Calculated properties

We ran rev-vdW-DF2 on the band of the C-H stretch of CH2 bonded to C and N (the 3rd highest in wavenumber of 3 such; 2 modes per cell) at the reacting site after the step O-H* + SiMe3(NC4H8) → O-SiMe2(NC4H8)* + CH4 on α-cristobalite SiO2(101) with 4.9 single silanols per nm² (1.6 nm² cell) (remark: not checked against measurements; the product may have lower forms) and found that its per-cell infrared absorption intensity for light polarized normal to the surface is 37 km/mol.